| Crystal | Symmetry | System | Theory | Remark | Substitution energy E_sub [eV] |
|---|---|---|---|---|---|
| rocksalt ScN | - | Nb substituting for Sc (NbSc), 1 in 16 | r2SCAN+rVV10 | - | 1.25 |
| Mg3La4Y | P4/mmm | Sr substituting for La (13-fold site), 1 in 16 | GGA-PBEsol | - | 0.35 |
| tetragonal In6GaBi | P4/mmm, No. 123 | Si substituting for In (SiIn) (next to 4 Ga and 8 In), 1 in 24 | GGA-PBEsol | - | 0.79 |
| CaF2 | Fm-3m | Co substituting for Ca, 1 in 8 | r²SCAN | doubtful: it includes the strain energy of another functional's geometry | 6.52 |
| Sn3Te4 | R-3m | Bi substituting for Sn (site 2 of 2), 1 in 12 | r2SCAN+rVV10 | - | 0.07 |
| hexagonal SrAu2Ga | P63/mmc, No. 194 | Cd substituting for Au (CdAu), 1 in 16 | HSE | - | 0.55 |
| ScGaMgO4 | R3m | Al substituting for Mg, 1 in 4 | BLYP | doubtful: it includes the strain energy of another functional's geometry | 0.00 |
| CeCu2In | Fm-3m | Ag substituting for Cu, 1 in 16 | GGA-PBEsol | - | 0.09 |
| monoclinic RuIr3 | C2/m, No. 12 | Au substituting for Ir (AuIr) (site 3 of 3), 1 in 24 | LDA | doubtful: it includes the strain energy of another functional's geometry | 1.28 |
| trigonal Y6CoSn2 | P31m, No. 157 | Al substituting for Sn (AlSn), 1 in 6 | GGA-PBEsol | - | 1.12 |
| rhombohedral Mg2SeTe | R3m, No. 160 | Cl substituting for Se (ClSe), 1 in 16 | GGA-PBEsol | - | 0.96 |
| trigonal SrPtIn | P31m, No. 157 | Sn substituting for In (SnIn), 1 in 9 | PET-MAD-S 1.6 (machine-learned potential) | - | -0.09 |
| rhombohedral Ca2Mg3Zn | R-3m, No. 166 | Au substituting for Zn (AuZn), 1 in 4 | PET-MAD-S 1.6 (machine-learned potential) | - | -1.05 |
| cubic Ba2ScZrO6 | Fm-3m, No. 225 | C substituting for O (CO), 1 in 18 | GGA-PBEsol | doubtful: the cell isn't fully relaxed | 3.13 |
| A15 Cr3Ge | - | Mg substituting for Ge (MgGe), 1 in 8 | BEEF-vdW | - | 2.33 |
| trigonal Hf4ZrS10 | P-3m1, No. 164 | Ta substituting for Hf (TaHf) (site 2 of 2), 1 in 12 | PET-OMat-S+D3(BJ) (machine-learned potential) | - | 1.93 |